[HISS] trigonal TaHf₂S₂Se₄ in P3m1, no. 156, v_Ta× center, 36-site supercell: average DOS within approximately ±0.4 eV of the Fermi level = 0.118 states/eV per atom
[MS-B86bl] cubic InCuPdHf in F-43m, no. 216: average DOS within approximately ±0.4 eV of the Fermi level = 0.384 states/eV per atom